Simulation summary

1. Al5 Hf1 Mn1 Ni1 (I4mm): r2SCAN mean spins with what they induce (Mn) 3.18 μB
2. C$_{4}$H$_{4}$MnN$_{8}$O$_{2}$ (P2$_{1}$/c): r²SCAN+rVV10 mean spins with what they induce (Mn) 5 μB
3. iron monosilicide (C2/m): r2SCAN mean spins with what they induce (Fe) 1.41 μB
4. Fe1 O6 Sn1 Sr2 (P4/mmm): r2SCAN mean spins with what they induce (Fe) 3.97 μB
5. C1 Sb2 Sc1 Y3 (Immm): r2SCAN mean spins with what they induce (Sc) 0.52 μB
6. Co2 Ga1 Zn1 (P4/mmm): r2SCAN mean spins with what they induce (Co) 0.99 μB
7. Cr1 Ta2 Ti1 (P4/mmm): r2SCAN mean spins with what they induce (Cr) 0.59 μB
8. K2NiF4 (I4/mmm): r²SCAN+U mean spins with what they induce (Ni) 2 μB
9. Ca1 Fe1 Si2 (P2$_{1}$/m): r2SCAN mean spins with what they induce (Fe) 1.68 μB
10. Dy2 O7 V2 (Fd-3m): r²SCAN+U mean spins with what they induce (V) 1 μB
11. Ag1 Cl8 Na4 V1 (Cmmm): r²SCAN+U+rVV10 mean spins with what they induce (V) 2 μB
12. Ca1 Cl8 Mn3 (R-3m): r²SCAN+U+rVV10 mean spins with what they induce (Mn) 5 μB
13. Au1 F12 Sb2 Xe2 (P-1): r²SCAN+rVV10 mean spins with what they induce (Au) 1 μB
14. Al4 Mn1 Se8 Zn1 (P-4): r²SCAN+rVV10 mean spins with what they induce (Mn) 5 μB
15. BaMnO2Br (Cmcm): r2SCAN mean spins with what they induce (Mn) 3.95 μB
16. Ca1 Co1 O7 P2 (P-1): r²SCAN+U mean spins with what they induce (Co) 3 μB
17. C22H24N4NiO8 (P-1): r²SCAN+rVV10 mean spins with what they induce (Ni) 2 μB
18. Be1 La3 S7 Ti1 (P6$_{3}$): r2SCAN mean spins with what they induce (Ti) 0.48 μB
19. colquiriite-type LiCaNiF$_{6}$: r²SCAN+U mean spins with what they induce (Ni) 3 μB
20. Li1 Na4 O6 Os1 (C2/m): r2SCAN mean spins with what they induce (Os) 1 μB
21. KSn2VF8 (P-1): r²SCAN+U+rVV10 mean spins with what they induce (V) 2 μB
22. Mn2 O7 Si2 (C2/m): r²SCAN+U mean spins with what they induce (Mn) 4 μB
23. Na2Cr2TiSe6 (C2/m): r2SCAN mean spins with what they induce (Cr) 3 μB
24. CaLaCrWO6 (Pc): r2SCAN mean spins with what they induce (Cr) 2.73 μB, mean spins with what they induce (W) 1.72 μB